Simulation summary

At the HSEsol level, Ga3NP2 (space group I-4m2) shows a calculated direct gap Eg,dir of 1.020 eV and a median optical transition energy of 5.696 eV. At the HSE06 hybrid DFT level, the Rh2MoO6(001) surface (space group P42/mnm) (9.0 Å film) (remark: doubtful) shows a calculated direct gap Eg,dir of 0.675 eV. According to HSE06+D3, an isolated sheet of LiCdI3 (space group C2/m) (2 layers) has a calculated direct gap Eg,dir of 3.794 eV. According to HSE06 hybrid DFT, a film with its surfaces parallel to the (11-20) planes of Rb2K2BeAs2 (about 8 Å thick (on the ordered crystal's own axes), with Zn for the outermost Be) has a calculated direct gap Eg,dir of 0.767 eV.